DFT results

Formula, Space group, Theory, E_form [eV per atom]
trigonal NiIrGa3, No. 156, r²SCAN, -0.43
triclinic Na9Ir8O24, No. 2, r²SCAN, -1.20
orthorhombic MgCdS2, No. 33, HSE, -1.18
tetragonal LaNi4Sn2, No. 140, r²SCAN, -0.40
Sc2Si, Pnma, r²SCAN, -0.66
BiSb3S6, Pmc21, r2SCAN+rVV10, -0.35
tetragonal Ni2Pd3Pt5, No. 123, r²SCAN, -0.07
CaIrAs, Pnma, r²SCAN, -0.82
CaY6ThCON6, P4/mmm, r2SCAN+rVV10, -1.94
trigonal Zr2CBi2, No. 164, r²SCAN, -0.66
RbCdSF, P63mc, r2SCAN+rVV10, -1.81
hexagonal Sc5ZnSb3, No. 193, r2SCAN+rVV10, -0.88
orthorhombic Zr2MoRe2Os, No. 63, r²SCAN, -0.35
tetragonal Sc4HfSiO4(AsO4)4, No. 88, r²SCAN, -2.65
tetragonal BaNdON, No. 129, r²SCAN, -2.05
Y11Al2Ge8, I4/mmm, r²SCAN, -0.92
tetragonal BaPrRu4Si2As2, No. 123, r²SCAN, -0.88
trigonal AlSn3I5Cl4, No. 147, r²SCAN, -0.95
monoclinic Bi4ZnO9, No. 13, r²SCAN, -1.11
La3Cu3Bi4, I-43d, r2SCAN+rVV10, -0.78
orthorhombic HgZn2S3, No. 36, HSE06+D3, -0.72
monoclinic Zn6Ti13O32, No. 10, HSE, -2.75
monoclinic K3Sc3Po2Se4, No. 12, r²SCAN, -1.63
tetragonal Mn5RhIr4Pd, No. 107, r²SCAN, -0.42